Simulation summary

When IrEuNaH<sub>6</sub> (F-43m) is calculated with DFT (r2SCAN), the occupation n_5d per Eu atom is 1.4, the mean energy of the filled europium 5d states measured from the valence band edge is -5.14 eV, the occupation n_4f per Eu atom is 6.9, the mean energy of the filled europium 4f states measured from the valence band edge is -0.05 eV, the occupation n_5d per Ir atom is 8.0 and the mean energy of the filled iridium 5d states measured from the valence band edge is -4.53 eV.
We ran r2SCAN shifted to the HSE06 gap on Ni<sub>2</sub>WC<sub>8</sub>N<sub>8</sub> (I4/mcm) and found that its zero-frequency electronic refractive index is 1.77, its clamped-ion dielectric permittivity ε(∞) is 3.14, its index of refraction at 589 nm is 1.84, its birefringence Δn at long wavelengths is 0.019, its birefringence at 589 nm is 0.015 and its energy at which direct absorption first reaches 1 per micrometre is 2.73 eV.
We ran r2SCAN+rVV10 shifted to the HSE06 gap on Pa<sub>3</sub>IBr<sub>7</sub> (P3m1) and found that its theoretical excess of the optical onset over the energy gap is 0.31 eV, its energy at which direct absorption first reaches 10 per micrometre is 1.09 eV, its coefficient of direct absorption for 589 nm light is 27 per μm and its theoretical maximum power conversion efficiency of a 0.5 μm thick solar cell from direct absorption is 17.7 %.
When Mg3Au4In (P4/mmm) is calculated with DFT (r2SCAN), the compression modulus is 95 GPa.
We ran r2SCAN+U on Fe<sub>3</sub>Mn<sub>5</sub>Ca<sub>2</sub>Sr<sub>6</sub>O<sub>24</sub> (P2) and found that its density of states at the Fermi level is 0.080 per eV per atom.
When AuNbTi<sub>2</sub>C (P4/mmm) is calculated with DFT (r2SCAN), the m(Ti) is 0.19 Bohr magnetons, the m(Nb) is 0.19 Bohr magnetons, the m(Au) is 0.04 Bohr magnetons and the m(C) is -0.03 Bohr magnetons.
We ran hybrid DFT (HSE06) on Ti<sub>2</sub>CrAl<sub>2</sub>CuS<sub>8</sub> (Cm) and found that its theoretical bandgap energy is 1.18 eV.
When RhNiV<sub>2</sub> (I4/mmm) is calculated with DFT (r2SCAN), the ħω_p is 6.10 eV, the rms Fermi velocity ⟨v_F²⟩^(1/2) is 4.42 ×10⁵ m/s, the interconnect figure of merit ρλ is 6.29 ×10⁻¹⁶ Ω m², the minimum plasma energy ħω_p is 6.05 eV, the maximum plasma energy ħω_p is 6.13 eV and the ρλ product along the best axis is 6.04 ×10⁻¹⁶ Ω m².
We ran DFT (r2SCAN) on Ag<sub>5</sub>ScLa<sub>4</sub> (P4/mmm) and found that its interband ε<sub>2</sub> at 0.5 eV is 55, its interband ε<sub>2</sub> at 0.75 eV is 38, its interband ε<sub>2</sub> at 1 eV is 27, its interband ε<sub>2</sub> at 1.25 eV is 18, its interband ε<sub>2</sub> at 1.5 eV is 14 and its interband ε<sub>2</sub> at 2 eV is 9.9.
We ran r2SCAN+U on Ni<sub>2</sub>AgK<sub>3</sub>F<sub>9</sub> (C2/m) and found that its occupation n_3p per K atom is 6.0, its mean energy of the filled potassium 3p states measured from the valence band edge is -11.33 eV, its occupation n_4d per Ag atom is 9.4, its mean energy of the filled silver 4d states measured from the valence band edge is -2.44 eV, its occupation n_3d per Ni atom is 8.1 and its mean energy of the filled nickel 3d states measured from the valence band edge is -2.15 eV.
We ran DFT (r2SCAN) on Co<sub>4</sub>Mn<sub>3</sub>Ge<sub>6</sub> (Cmm2) and found that its average Bader volume per Mn atom is 11.4 Å³, its average Bader volume per Co atom is 11.4 Å³ and its average Bader volume per Ge atom is 15.4 Å³.
We ran DFT (r2SCAN) on Al<sub>9</sub>Ir<sub>3</sub>Zr<sub>2</sub> (Cmcm) and found that its shortest Ir–Al bond length is 2.48 angstrom and its shortest Zr–Al bond length is 2.97 angstrom.
When Cu<sub>2</sub>AcLa<sub>3</sub>O<sub>8</sub> (P4mm) is calculated with DFT (r2SCAN), the volume per atom is 14.7 A^3/atom.
When Au<sub>5</sub>Y<sub>4</sub>Sr (P4/mmm) is calculated with DFT (r2SCAN), the interband ε<sub>2</sub> at 3 eV is 7.6 and the interband ε<sub>2</sub> at 5 eV is 6.2.
When Ga<sub>4</sub>Ag<sub>5</sub>Mg<sub>2</sub> (P-1) is calculated with DFT (r2SCAN), the EFG V<sub>zz</sub> (Mg) is 0.69 ×10²¹ V/m², the EFG asymmetry parameter η at the Mg site is 0.92, the Mg NQCC (absolute value) is 3.31 MHz and the highest nuclear quadrupole resonance frequency of magnesium is 0.886 MHz.
We ran GW (G₀W₀@r2SCAN) on SiPN<sub>3</sub> (P2<sub>1</sub>) and found that its theoretical bandgap energy is 6.72 eV.
When Sb (Pm-3m) is calculated with r2SCAN+rVV10, the optical reflectivity R at 450 nm is 93 %, the optical reflectivity R at 550 nm is 93 %, the optical reflectivity R at 633 nm is 93 % and the optical reflectivity R at 650 nm is 93 %.
When Ti2PdPt5 (Pbam) is calculated with DFT (r2SCAN), the ħω_p is 2.43 eV, the rms Fermi velocity ⟨v_F²⟩^(1/2) is 4.25 ×10⁵ m/s, the interconnect figure of merit ρλ is 43.5 ×10⁻¹⁶ Ω m², the minimum plasma energy ħω_p is 2.41 eV, the maximum plasma energy ħω_p is 2.44 eV and the ρλ product along the best axis is 42.7 ×10⁻¹⁶ Ω m².
When CsNaTc2O8 (R-3m) is calculated with hybrid DFT (HSE06), the theoretical bandgap energy is 4.96 eV.
When Ga<sub>2</sub>Cu<sub>2</sub>HfY (P-6m2) is calculated with DFT (r2SCAN) (remark: metallic, and in good metals electrons carry most of the heat), the B/G ratio is 1.61, the longitudinal speed of sound is 4.84 km s⁻¹, the v<sub>t</sub> is 2.82 km s⁻¹, the v<sub>m</sub> is 3.13 km s⁻¹, the Debye temperature is 358 K and the κ<sub>ph</sub>,min is 0.86 W/(m K).
When Sn<sub>3</sub>RhRu<sub>2</sub>Sc<sub>3</sub> (P-62m) is calculated with DFT (r2SCAN), the occupation n_5s per Sn atom is 1.3, the occupied Sn 5s band center relative to the Fermi level is -7.97 eV, the occupation n_5p per Sn atom is 2.8 and the occupied Sn 5p band center relative to the Fermi level is -3.14 eV.
When Ac3CuAl2O9 (P-3m1) is calculated with DFT (r2SCAN), the energy offset ΔE to the next same-spin valence band is 0.15 eV.
We ran r2SCAN+rVV10 shifted to the HSE06 gap on CaTlNaCl<sub>4</sub> (Imma) and found that its zero-frequency electronic refractive index is 1.75, its clamped-ion dielectric permittivity ε(∞) is 3.05, its index of refraction at 589 nm is 1.78, its birefringence Δn at long wavelengths is 0.017, its birefringence at 589 nm is 0.020 and its constringence is 30.
We ran DFT (r2SCAN) on Cr<sub>2</sub>GaNaO<sub>8</sub> (C2/m) and found that its occupation n_2p per O atom is 4.7 and its mean energy of the filled oxygen 2p states measured from the valence band edge is -2.26 eV.
When GeVMoO<sub>6</sub> (Pc) is calculated with r2SCAN+U, the occupation n_4d per Mo atom is 3.7, the mean energy of the filled molybdenum 4d states measured from the valence band edge is -3.86 eV, the occupation n_2p per O atom is 4.9 and the mean energy of the filled oxygen 2p states measured from the valence band edge is -4.09 eV.
When BaSrIn2Cl6 (R3) is calculated with r2SCAN+rVV10, the shortest In–Cl bond length is 2.87 angstrom, the shortest Sr–Cl bond length is 2.89 angstrom and the shortest Ba–Cl bond length is 3.03 angstrom.
When Ag4Zn3Ga (P4/mmm) is calculated with DFT (r2SCAN), the density of states at the Fermi level is 0.22 per eV per atom.
When PdHg<sub>2</sub>Tl<sub>2</sub>Br<sub>8</sub> (C2/m) is calculated with r2SCAN+rVV10, the shortest Pd–Br bond length is 2.45 angstrom, the shortest Hg–Br bond length is 2.47 angstrom and the shortest Tl–Br bond length is 3.34 angstrom.
When Y5Ni2Si (I4/mcm) is calculated with DFT (r2SCAN), the optical reflectivity R at 450 nm is 47 %, the optical reflectivity R at 550 nm is 54 %, the optical reflectivity R at 633 nm is 56 % and the optical reflectivity R at 650 nm is 56 %.
When Ni<sub>5</sub>Te (P-62m) is calculated with DFT (r2SCAN), the PDOS(E<sub>F</sub>) of nickel 3d orbitals per eV per atom of Ni is 0.97, the PDOS(E<sub>F</sub>) of tellurium 5s orbitals per eV per atom of Te is 0.10 and the PDOS(E<sub>F</sub>) of tellurium 5p orbitals per eV per atom of Te is 0.24.
When Sc3SnC (Pm-3m) is calculated with DFT (r2SCAN), the density of states at the Fermi level is 0.51 per eV per atom.
We ran DFT (r2SCAN) on Fe<sub>9</sub>Zr<sub>2</sub>Sc (R-3m) and found that its density of states at the Fermi level is 0.50 per eV per atom.